First-principles data

Formula & Symmetry & Method & Result \\
\hline
Cs3UNp2Se6 & C2/m & HSE06 & calculated band gap 0.98 eV \\
Ba$_{2}$CoTeO$_{6}$ & Fm-3m & r2SCAN+U & mean Bader charge (Ba) 1.60 e; mean Bader charge (Co) 1.47 e; mean Bader charge (Te) 3.37 e; mean Bader charge (O) -1.34 e \\
La$_{2}$Ni$_{2}$Zn$_{3}$Al & Cm & r2SCAN & reflectance (450 nm) 57 %; reflectance (550 nm) 56 %; reflectance (633 nm) 54 %; reflectance (650 nm) 54 % \\
Ba$_{2}$LaMnSe$_{5}$ & Cmc2$_{1}$ & HSE06 & calculated least direct gap 0.77 eV \\